## HfNbTi2O8 (Cmmm)
r2SCAN results
DOS within ~0.4 eV of E_F: 0.336 states/eV per atom
spin polarization P close to the Fermi level: 57.42 %
largest on-site spin moment: 0.305 μB

## RbMgAuTe2 (C2/m), Rb_Au⁰ center, 30-atom supercell, referenced to the pure elements
MACE-MPA-0 (machine-learned potential) results
formation energy E_f: -0.86 eV

## In4PAs3 (Pmn21), (1 1 0) surface plane, 8.3 Å thick film
HSE06 results
CBM depth below vacuum: 3.93 eV

## Ca2TaPt3Si4 (P-4m2), V_Ta⁰ center, 40-atom supercell, referenced to the pure elements
PET-OMAD-S (machine-learned potential) results
formation energy E_f: 1.24 eV

## MgCd3Zn2S6, (10-10) surface slab, ~12 Å thick ({11-20} of the parent hexagonal lattice), outermost S replaced by O
HSE06 results
calculated energy gap: 3.05 eV

## FeIrGa (P-62m)
PBEsol results
softest optical mode frequency at q = 0 (negative if unstable): 66.03 1/cm

## Fe3Al2Si3 (P-1), Ta_Al center (13-fold site), 1 out of 8
AM05 results
net spin magnetic moment per cell: 1.931 μB
largest on-site spin moment: 0.349 μB

## SrCaRu4Ga10 (C2/m)
rVV10 results
remark: doubtful: it includes the strain energy of another functional's geometry
mixing energy relative to SrRu2Ga5 and CaRu2Ga5 in the Immm structure: -0.969 meV per atom

## YZr5N6 (C2/m), H_i⁰ center, 36-site supercell
PBEsol results
DOS within ~0.4 eV of E_F: 0.296 states/eV per atom

## Ca2Ir4ZnSi3 (P-4m2), Al_Si center (4-fold site), 1 out of 9
PBEsol results
DOS within ~0.4 eV of E_F: 0.331 states/eV per atom

## WMo5Al2 (P-4m2), Mn_W center, 1 out of 4
LDA results
remark: doubtful: it includes the strain energy of another functional's geometry
substitution energy E_sub: 0.32 eV

## NbPtCu (P-6m2), (11-20) surface plane, 10.8 Å thick film
LDA results
remark: doubtful: it includes the strain energy of another functional's geometry
surface formation energy: 2.91 J m⁻²

## MnP-type PdSi, Ti_Pd center, 1 out of 16
r2SCAN results
substitution energy E_sub: 0.47 eV

## Ba2SrB2O6 (C2/m), neutral B vacancy, 33-atom cell
HSE06 results
calculated highest occupied to lowest unoccupied eigenvalue gap: 2.324 eV
net spin magnetic moment per cell: 3 μB
largest on-site spin moment: 0.938 μB

## FeNb2O6 (C2/m), (0 0 1) surface plane, 6.0 Å thick film
LDA+U results
magnetic moment: 0.44 μ_B/atom

## Ti3NbN (R-3m), vanadium at the Nb position, 1 out of 7
HSE06 results
DOS within ~0.4 eV of E_F: 0.452 states/eV per atom